Simulation summary

gallium zinc oxide (amorphous, 1 Ga per 2 Zn), O atom (bonded to 1 Ga and 3 Zn; 3.74 Å from the defect) at an O vacancy (charge +2; the missing O was bonded to 4 Zn; nearest metals Zn at 1.9 Å, Zn at 2.1 Å, Zn at 2.4 Å, Zn at 3.0 Å and Zn at 3.3 Å) / LAK on r2SCAN geometries (remark: such values missed their lab check; a learned potential made the glass) / quadrupole coupling C_Q of ¹⁷O: 3.27 MHz
α-quartz SiO2(10-10) with 7.6 vicinal silanols per nm², after replacing 0.8 OH per nm² by F, 1.31 nm² cell / r2SCAN+rVV10 / shift of the vacuum level from the unmodified surface (against the potential deep in the slab): 0.09 eV
rock-salt magnesium oxide, Pd substitutional on Mg (PdMg), charge +1, spin 1/2, about D4h symmetry, nucleus: O with 5 Mg at 2.05 to 2.11 Å and 1 Pd at 2.21 Å, 2.21 Å from the atom with the most spin, mean of 2 alike / PBEsol on HSE06 geometries / isotropic ¹⁷O hyperfine coupling a: -66.8 MHz / axial ¹⁷O hyperfine coupling b (A∥ = a + 2b): -25.5 MHz / quadrupole coupling eQVzz/h of ¹⁷O: -2.95 MHz / net spin on the atom (in its Voronoi cell): 0.158 electrons
HfZrO4 (Pc), F on O's site next to La on Hf's site, polar orthorhombic phase, Hf and Zr in alternate (001) planes, charge -1, spin 1/2, on the O site with 1 Hf and 2 Zr at a mean 2.11 Å, about C1 symmetry, nucleus: Hf with 7 O at 2.05 to 2.23 Å, 3.38 Å from the atom with the most spin / PBEsol on HSE06 geometries / net spin on the atom (in its Voronoi cell): 0.022 electrons